Simulation summary

Al2O5Zr [Cmcm] by HSE06 hybrid DFT -> calculated band gap 6.46 eV
NiPrSi [P4/nmm] by HSE06 hybrid DFT -> calculated band gap 0.00 eV
CdHgSe3Zn [Cc], -2% uniaxial deformation along [010] by TPSSh -> calculated band gap 0.94 eV
CdMgSeTe [R3m], at a pressure of 2 GPa by r²SCANh -> calculated band gap 2.09 eV
GeSi2 [P-3m1], at 1 GPa by ωB97X -> calculated band gap 5.28 eV
O2SeSr2TeZn2 [P3m1] by r2SCAN meta-GGA -> calculated band gap 1.50 eV
GeSi2Sn [R3m], at a pressure of 8 GPa by DFT (PBEsol) -> calculated band gap 0.00 eV
K3RbS2 [P-4m2], constrained to the CsK3S2 lattice by DD-RSH-CAM -> calculated band gap 4.24 eV
Mg7Sn [P-6m2] by DFT (PBEsol) -> calculated band gap 0.00 eV
SiO2 (silica) [C2], uniaxial ε_[100] = +1.5%, ε⊥ = 0 by DFT (PBEsol) -> calculated band gap 5.69 eV; vs measured: unstrained SiO2 (phase not stated): band gap 9.0 eV (indirect)
Al3As4Ga [P-43m] by GW (G₀W₀@r²SCAN) -> calculated band gap 2.04 eV; vs measured: Ga0.25Al0.75As (alloy, F-43m): band gap 2.0 eV (300 K, indirect, Schottky barrier photoresponse)
Na2CdSbH [P4/mmm] by rev-vdW-DF2 -> calculated band gap 0.00 eV